1. CsMnBr3 (cesium manganese bromide) (P63/mmc), neutral Mn vacancy defect, supercell of 30 atoms: r2SCAN meta-GGA (remark: not the ground state) net spin magnetic moment per cell 23 Bohr magnetons, largest local magnetic moment (spin contribution) 4.576 Bohr magnetons
2. MnNa2TeO6 (R3), F dopant on an O site (3-fold site), 1/24 substitution: r2SCAN meta-GGA net spin magnetic moment per cell 13 Bohr magnetons, largest local magnetic moment (spin contribution) 3.425 Bohr magnetons
3. Nb3ZrO6 (R-3), W dopant on a Nb site, 1/12 substitution: DFT-LDA (remark: doubtful: the moment doesn't fit the electron count, so bands are partly filled on this k-mesh) net spin magnetic moment per cell 0.791 Bohr magnetons, largest local magnetic moment (spin contribution) 0.211 Bohr magnetons
4. Zn5MgSeTe5 (P3m1), Sb dopant on a Mg site, 1/4 substitution: DFT (PBEsol) net spin magnetic moment per cell 1 Bohr magnetons, largest local magnetic moment (spin contribution) 0.321 Bohr magnetons
5. Heusler Co2FeGe, Rh dopant on a Co site, 1/16 substitution: r2SCAN meta-GGA net spin magnetic moment per cell 48 Bohr magnetons, largest local magnetic moment (spin contribution) 3.144 Bohr magnetons
6. K3NaP2O6F2 (P-3m1), neutral K vacancy (6-fold site), 28-atom cell: DFT (PBEsol) (remark: doubtful: the moment doesn't fit the electron count, so bands are partly filled on this k-mesh) net spin magnetic moment per cell 0.751 Bohr magnetons, largest local magnetic moment (spin contribution) 0.106 Bohr magnetons
7. perovskite KNiF3 (Pm-3m), Tl substituting for K, 1 in 6: r2SCAN meta-GGA net spin magnetic moment per cell 0.000 Bohr magnetons, largest local magnetic moment (spin contribution) 1.706 Bohr magnetons
8. HgIr2O6 (P-31m), neutral Ir self-interstitial, supercell of 27 atoms: r2SCAN meta-GGA (remark: doubtful: two programs disagree under PBEsol) net spin magnetic moment per cell 2.315 Bohr magnetons
9. TaInMn2O6 (R3), F dopant on an O site (site 1 of 2), 1/24 substitution: r2SCAN+rVV10 (remark: doubtful) net spin magnetic moment per cell 0.407 Bohr magnetons, largest local magnetic moment (spin contribution) 4.317 Bohr magnetons
10. MoBr4 (molybdenum tetrabromide) (C2/m), neutral Mo vacancy defect, supercell of 30 atoms: r2SCAN+rVV10 (remark: doubtful: the cell, or its vacuum, may be too small for this result) net spin magnetic moment per cell 4 Bohr magnetons, largest local magnetic moment (spin contribution) 0.915 Bohr magnetons
11. CsH4MnO2F4 (C2/c), neutral F vacancy defect (site 2 of 2), supercell of 24 atoms: LDA+U net spin magnetic moment per cell 9 Bohr magnetons, largest local magnetic moment (spin contribution) 4.642 Bohr magnetons
12. TaLaBa2O6 (R-3), Fe dopant on a Ta site, 1/4 substitution: DFT (PBEsol) net spin magnetic moment per cell 3 Bohr magnetons, largest local magnetic moment (spin contribution) 2.343 Bohr magnetons
13. HfCs2F4Cl2 (C2/m), Se dopant on a Cl site, 1/8 substitution: r2SCAN meta-GGA net spin magnetic moment per cell 1 Bohr magnetons, largest local magnetic moment (spin contribution) 0.671 Bohr magnetons
14. Na2CsH3 (Immm), Ca dopant on a Na site, 1/18 substitution: r2SCAN+rVV10 net spin magnetic moment per cell 1 Bohr magnetons, largest local magnetic moment (spin contribution) 0.079 Bohr magnetons
15. 24R-silicon carbide (R3m), Cu dopant on a Si site (site 5 of 8), 12.5% Cu doping: BEEF-vdW (remark: doubtful) net spin magnetic moment per cell 0.120 Bohr magnetons, largest local magnetic moment (spin contribution) 0.032 Bohr magnetons
16. MoBr3 (Pmmn), neutral Mo vacancy, 32-atom cell: DD-r2SCANH net spin magnetic moment per cell 0.000 Bohr magnetons, largest local magnetic moment (spin contribution) 2.248 Bohr magnetons